Calculated properties

We ran Meep, on r2SCAN on Hf4ON (P2_1/c) and found that its extinction ratio of the wire-grid polariser at a wavelength of 248 nm is 29.2 dB and its WGP transmittance at 248 nm is 44 %.
We ran phonons at Γ and the response to a field (r2SCAN) on Ca2AsI (R-3m) and found that its relative permittivity εr (static, AMSET input) is 11.8 and its effective polar optical phonon energy is 23 meV.
We ran r2SCAN on α-tin tungstate and found that its shear modulus is 44 GPa and its Young modulus is 111 GPa.
When Sr3Al2O6 (I4/mmm) is calculated with r2SCAN, the bulk modulus B is 134 GPa.